Crystal	Case	Functional	Remark	Quadrupole coupling eQVzz/h of ¹⁷O [MHz]	Net spin on the atom (in its Voronoi cell) [electrons]
alpha-Al2O3	(Si_Al–Mg_Al) defect complex, charge -1, spin 1/2, about C1 symmetry, nucleus: O with 3 Al at 1.79 to 1.92 Å, 2.35 Å from the atom with the most spin	r2SCAN on HSE06 geometries	this charge is never the stable one	2.42	0.095